Compound; Functional; Remark; Length of the breaking Ta-F bond in the transition state [Å]; Transition-state imaginary-mode wavenumber with immobile slab atoms, sign dropped [1/cm]; Q_ads^TS (Bader, net) [e]; ZPE correction to the forward barrier [eV]
splitting of adsorbed Ta(NH₂)F₂ into adsorbed Ta(NH₂)F and one fluorine adatom on the nitrogen-terminated (101̄1) plane of epsilon-phase TaN; rev-vdW-DF2; -; 3.00; 96; -0.06; -0.02
the reaction TaF4* → TaF3* + F* on Si-terminated TaSi2(10-12); rev-vdW-DF2; the barrier may be far too high, as the path may not begin at the reactant's lowest pose; 2.72; 46; -0.84; -0.02